DFT results

formula & symmetry & case & theory & remark & result \\
\hline
Pt2GeSi & Pmn21 & -1.5% biaxial strain in the (001) plane & DFT (PBEsol) & - & average DOS within approximately ±0.2 eV of the Fermi level 0.241 states/eV per atom \\
Ge$_3$C & P2/m & - & PBE+rVV10L & - & average DOS within approximately ±0.2 eV of the Fermi level 0.156 states/eV per atom \\
NbN & P6$_3$mc & - & DFT-LDA & - & average DOS within approximately ±0.2 eV of the Fermi level 0.297 states/eV per atom; average band velocity magnitude at E$_F$ 3.350 10⁵ m/s; total energy with respect to the NaCl-type structure 314.4 meV per atom \\
α-SnO & P4/nmm & -0.75% biaxial strain in the (001) plane & PBE+D3(BJ) & - & average DOS within approximately ±0.2 eV of the Fermi level 0.044 states/eV per atom; strain energy E$_s$ 1.081 meV per atom; average in-plane stress (σ$_{xx}$ + σ$_{yy}$)/2 (tensile > 0) -1.294 GPa \\
Cu$_3$NiRu & I4mm & - & DFT (PBEsol) & - & average DOS within approximately ±0.2 eV of the Fermi level 1.000 states/eV per atom \\
VPb$_2$ScO$_6$ & P4/mmm & - & PBEsol+U & doubtful & average DOS within approximately ±0.2 eV of the Fermi level 0.028 states/eV per atom \\
A15 Nb$_3$Ge & Pm$\bar{3}$n & - & DFT-LDA & - & average DOS within approximately ±0.2 eV of the Fermi level 1.316 states/eV per atom \\
AgNi & Cmmm & - & revTPSS & doubtful & average DOS within approximately ±0.2 eV of the Fermi level 0.965 states/eV per atom; near-E$_F$ spin polarization -53.16 % \\
Sn$_2$Cu$_3$Co$_3$ & R3m & - & RPBE & - & average DOS within approximately ±0.2 eV of the Fermi level 0.717 states/eV per atom; near-E$_F$ spin polarization -40.17 %; maximum local spin moment 1.469 Bohr magnetons \\
WNb$_4$CN$_4$ & P3m1 & - & DFT-LDA & - & average DOS within approximately ±0.2 eV of the Fermi level 0.221 states/eV per atom \\
MoReS2Se2 & - & sheet, -0.8% biaxial strain in its plane & DFT (PBE) & - & average DOS within approximately ±0.2 eV of the Fermi level 0.487 states/eV per atom; strain energy E$_s$ 1.255 meV per atom; mean in-plane stress (σ$_{xx}$ + σ$_{yy}$)/2 (negative in compression) -0.861 N/m \\
IrLaSi$_3$ & I4mm & - & LDA (VWN) & - & average DOS within approximately ±0.2 eV of the Fermi level 0.329 states/eV per atom \\
Nb$_2$Ta$_4$N$_3$ & Cm & +1% biaxial strain in the (001) plane & DFT (PBEsol) & - & average DOS within approximately ±0.2 eV of the Fermi level 0.371 states/eV per atom; strain energy E$_s$ 3.440 meV per atom; average in-plane stress (σ$_{xx}$ + σ$_{yy}$)/2 (tensile > 0) 4.523 GPa \\
MoP & P$\bar{6}$m2 & - & WC & - & average DOS within approximately ±0.2 eV of the Fermi level 0.404 states/eV per atom; average band velocity magnitude at E$_F$ 6.037 10⁵ m/s \\
rock salt ZrN & - & +1% uniaxial strain along [110] & DFT (PBE) & - & average DOS within approximately ±0.2 eV of the Fermi level 0.327 states/eV per atom; average band velocity magnitude at E$_F$ 10.25 10⁵ m/s \\
Pt$_2$CuO$_3$ & I4/mmm & - & LDA+U & - & average DOS within approximately ±0.2 eV of the Fermi level 0.555 states/eV per atom \\
ZrNiAl & P-62m & +2% biaxial strain in the (11-20) plane & DFT (PBEsol) & - & average DOS within approximately ±0.2 eV of the Fermi level 0.566 states/eV per atom \\
PtPdGeSi & Pm & - & DFT (PBEsol) & - & average DOS within approximately ±0.2 eV of the Fermi level 0.278 states/eV per atom \\
Bi$_2$Cu & I4/mmm & on the lattice of CuIn2 & DFT-LDA & - & average DOS within approximately ±0.2 eV of the Fermi level 0.510 states/eV per atom; average band velocity magnitude at E$_F$ 9.928 10⁵ m/s \\
Sn$_2$Al$_2$FeMn & P$\bar{4}$m2 & -2.4% biaxial strain in the (001) plane & DFT (PBEsol) & - & average DOS within approximately ±0.2 eV of the Fermi level 0.659 states/eV per atom; near-E$_F$ spin polarization -45.48 %; maximum local spin moment 1.990 Bohr magnetons; strain energy E$_s$ 14.32 meV per atom; average in-plane stress (σ$_{xx}$ + σ$_{yy}$)/2 (tensile > 0) -6.086 GPa \\
Pt2Si & P-62m & - & r2SCAN+rVV10 & - & average DOS within approximately ±0.2 eV of the Fermi level 0.192 states/eV per atom \\
Ga$_3$Li & Pm$\bar{3}$m & - & r2SCAN+D3(BJ)-ATM & - & average DOS within approximately ±0.2 eV of the Fermi level 0.294 states/eV per atom \\
Fe5Pd2PtNi2 & P4mm & on the lattice of Fe5Co2PtNi2 & r2SCAN meta-GGA & - & average DOS within approximately ±0.2 eV of the Fermi level 0.864 states/eV per atom; near-E$_F$ spin polarization -73.31 %; maximum local spin moment 3.221 Bohr magnetons \\
MoMg$_2$N$_2$I & P$\bar{6}$m2 & - & rSCAN & - & average DOS within approximately ±0.2 eV of the Fermi level 0.415 states/eV per atom \\